Simulation summary

| formula | space group | theory | bulk DOS at the Fermi level [states/(eV atom)] |
|---|---|---|---|
| platinum silicide Pt₂Si | I4/mmm | PBEsol + non-self-consistent spin-orbit coupling on rescaled r2SCAN geometries | 0.263 |